formula	system	theory	remark	O 1s XPS binding energy shift (initial-state approximation) referenced to the mean of all O sites in the defect-free film [eV]	initial-state contribution to the O 1s binding energy shift, referenced to the same atom with no defect present [eV]
amorphous InGaZnO4 (cooled at 270 K/ps)	O atom (bonded to 1 In, 1 Ga and 1 Zn; 2.50 Å from the defect) at interstitial H (charge -1; as H on metal; nearest metals Ga at 1.7 Å, In at 2.3 Å, Ga at 2.5 Å, Ga at 2.6 Å and Zn at 3.1 Å)	r2SCAN	not checked against measurements; a learned potential made the glass; usually not the lowest form at this charge; without the cell's charged background, about 0.2 eV higher per unit of positive charge; with the core hole its sign may differ	0.18	-0.18
amorphous In-Ga oxide (In:Ga = 1:1)	O atom (bonded to 1 In and 2 Ga; 3.74 Å from the defect) (the higher in shift of 2 such) at interstitial H (charge +1; as a hydroxyl; nearest metals Ga at 2.3 Å, Ga at 2.3 Å, Ga at 2.5 Å, Ga at 2.9 Å and In at 3.2 Å)	r2SCAN	not checked against measurements; a learned potential made the glass; without the cell's charged background, about 0.2 eV higher per unit of positive charge; with the core hole its sign may differ	-0.01	0.07